Calculations on tetragonal La₂Pt₄AlGe₃ (space group #115) with r2SCAN yield a N_5d(E_F) of La in states/(eV·La atom) of 0.75, a N_4f(E_F) of La in states/(eV·La atom) of 0.084, a N_5d(E_F) of Pt in states/(eV·Pt atom) of 0.34, a N_3p(E_F) of Al in states/(eV·Al atom) of 0.50, a N_4s(E_F) of Ge in states/(eV·Ge atom) of 0.031 and a N_4p(E_F) of Ge in states/(eV·Ge atom) of 0.41.
With r2SCAN, we obtain for tetragonal Ca₂Au₅Si (space group #107) a N_3d(E_F) of Ca in states/(eV·Ca atom) of 0.23, a N_5d(E_F) of Au in states/(eV·Au atom) of 0.062 and a N_3p(E_F) of Si in states/(eV·Si atom) of 0.35.